DFT results

1. Rb2TeCl4Br2 (I4/mmm): HSE06 theoretical band gap 2.99 eV
2. auric fluoride (C2/m, No. 12), using the CuF3 cell parameters: PBEsol+D3(BJ) (remark: doubtful: a missing or small moment may come from starting with too little spin, or none) theoretical band gap 0.00 eV
3. C12H14Cl4N4O2Pt (P-1, No. 2): HSE06+D3(BJ) theoretical band gap 2.71 eV
4. LiLu2NbO6 (P2_1/c, No. 14), biaxial ε∥ = -0.8%, (010) plane: EV93 theoretical band gap 3.81 eV
5. CTi2 (P-3m1, No. 164): HSE06 theoretical band gap 0.00 eV
6. Zr4Ru (R-3m, No. 166), using the Ti4Ru cell parameters: PBEsol theoretical band gap 0.00 eV
7. Ti2Zr2O (P4/mmm, No. 123), biaxial ε∥ = -1.6%, (110) plane: WC theoretical band gap 0.00 eV
8. hexagonal zirconium(II) oxide, under 5 GPa: HSE12s theoretical band gap 0.00 eV